Calculated properties

Formula  System  Method  Remark  Result
the aqueous equilibrium [AsO2(OH)2]⁻ + C3H4O4 ⇌ [As(C3H2O4)(OH)4]⁻  ligand, in any protonation state: malonate  LC-ωPBE-D3(BJ)/SMD//B3LYP-D4 with no outer waters  not checked against measurements, and ωB97M-V/SMD's mean absolute error on binding constants is 8.1 log units  log10 of the equilibrium constant at 25 °C -3.1
ionization of [CoF3(H2O)3] in water to its conjugate base [CoF3(OH)(H2O)2]⁻ and H⁺  -  r2SCAN-D4/SMD//B3LYP-D4 with 12 explicit outer waters  the same calculation in ωB97M-V/SMD missed its lab check; the method's mean absolute error on like measurements is 2.6 log units; a species may have a lower form; a structure keeps a stray imaginary mode  pKa at 25 °C 7.2
gaseous Ir(iPr-amd)⁻  doublet, rearranged, anion of: (N,N'-diisopropylacetamidinato)iridium  B2GP-PLYP-D3(BJ)//ωB97X-D3(BJ)  a ground state's spin is unsure; spin-contaminated  electronic energy of the quartet relative to the doublet -0.05 eV
reaction SiCl(OH)(g) + e⁻ → SiCl⁺(g) + OH(g) + 2e⁻  -  CCSD(T)//ωB97X-D3(BJ)  not checked against measurements  thermochemical threshold energy at 0 K 12.61 eV
uncovered monoclinic HfO2 (001)  etch step *Hf + *OH + HF(g) → *Hf-F + H2O(g) (HF turning OH into H2O; once the site has reacted with 1 HF), periodic surface cell, 1.06 nm² in area  r2SCAN+rVV10  not checked against measurements; a lower path may exist; the surface is metastable, as it has a lower form  activation barrier (from the adsorbed state) 0.66 eV; transition-state energy (relative to the separated reactants) -0.22 eV; reverse barrier (from the adsorbed products) 0.65 eV
the reaction chain-C6* → CCCCC* + C* on Rh(211)  chain-C6: a chain of bare carbon atoms  optB88-vdW//rev-vdW-DF2  the same calculation in rev-vdW-DF2 missed its lab check  activation barrier from the adsorbed reactant 1.12 eV
single Mo adatom on the Cu_0.75Ga_0.25 top layer of Cu(111)  -  transition-state theory on r2SCAN+rVV10  not checked against measurements; the added element's arrangement is assumed  rate per path of hopping in the easiest direction (25 °C) 1.6e+10 s⁻¹; rate per path of hopping in the easiest direction (100 °C) 3.6e+10 s⁻¹
gaseous InF2(OH)  name: difluoro(hydroxo)indium  r2SCAN-D4//ωB97X-D3(BJ)  not checked against measurements  vertical ionization energy 11.90 eV; adiabatic ionization energy 11.04 eV; vertical electron affinity 1.10 eV; adiabatic electron affinity 2.15 eV; anion vertical detachment energy 3.12 eV